1. substitutional Sb at the Si dangling-bond site (three N neighbours) near the interface between Si3N4 and the polar faces of Al0.25Ga0.75N, interface 2, Al0.25Ga0.75N (000-1) (N face)/amorphous Si3N4, d = 5.1 Å into the Si3N4: HSE06 (remark: one site in one model; involves a charge at which the stack's own anions bond to each other; its depth differs with its charge; this method missed its lab check) thermodynamic charge-state transition energy (+2/0) from the valence band top of Al0.25Ga0.75N 1.27 eV